1. tetragonal Al₈Fe₄Sc (I4/mmm): r2SCAN + SOC mL(Sc) with spins along the c direction -0.012 μ_B, mL(Fe) with spins along the c direction 0.047 μ_B, Sc orbital moment for magnetization along the a axis -0.008 μ_B, Fe orbital moment for magnetization along the a axis 0.045 μ_B
2. Co5Ni (Cm): r2SCAN + SOC orbital magnetic moment of nickel with spins along [1 0 −0.22] 0.046 μ_B, Ni orbital moment for magnetization along [104] 0.047 μ_B
3. tetragonal Co₄FeTi₅ (P4/mmm): r2SCAN + SOC mL(Fe) with spins along the c direction 0.024 μ_B, Fe orbital moment for magnetization along the a axis 0.023 μ_B
4. orthorhombic CoCuPt₂ (Pmmm): r2SCAN + SOC Co orbital moment for magnetization along the b axis 0.076 μ_B, Pt orbital moment for magnetization along the b axis 0.049 μ_B, Cu orbital moment for magnetization along the b axis 0.000 μ_B, Co orbital moment for magnetization along the a axis 0.045 μ_B, Cu orbital moment for magnetization along the a axis -0.006 μ_B
5. tetragonal Fe₃Rh₄Ti (P4/mmm): r2SCAN + SOC mL(Ti) with spins along the c direction -0.013 μ_B, mL(Rh) with spins along the c direction 0.051 μ_B, Ti orbital moment for magnetization along the a axis -0.010 μ_B, Rh orbital moment for magnetization along the a axis 0.053 μ_B
6. orthorhombic Au₂MnPd₅ (Pbam): r2SCAN + SOC mL(Mn) with spins along the c direction 0.018 μ_B, Mn orbital moment for magnetization along the b axis 0.014 μ_B
7. LaFe2Ga2C (P4/mmm): r2SCAN + SOC mL(Ga) with spins along the c direction -0.006 μ_B
8. orthorhombic FeZr₃ (Immm): r2SCAN + SOC mL(Fe) with spins along the c direction 0.039 μ_B, Fe orbital moment for magnetization along the b axis 0.026 μ_B